Calculated properties

clean W(110) + 10.6 H/nm², recoil ejection of W from the surface, kick along the outward normal to the W atom, which has 10 W-W and 3 W-H bonds to the surface and lies 1.06 Å below the highest atom, 0.85 nm² cell at 0 K, one trajectory after a recoil of 11.64 eV | r2SCAN molecular dynamics | magnetic moment from the spin density inside the W's atomic spheres at a simulation time of 16.19 fs 0.00 Bohr magnetons | magnetic moment from the spin density inside the W's atomic spheres at a simulation time of 31.59 fs 1.51 Bohr magnetons | magnetic moment from the spin density inside the W's atomic spheres at a simulation time of 48.81 fs 2.19 Bohr magnetons | magnetic moment from the spin density inside the W's atomic spheres at a simulation time of 70.35 fs 2.71 Bohr magnetons | magnetic moment from the spin density inside the W's atomic spheres at a simulation time of 94.55 fs 3.87 Bohr magnetons | magnetic moment from the spin density inside the W's atomic spheres at a simulation time of 125.14 fs 4.17 Bohr magnetons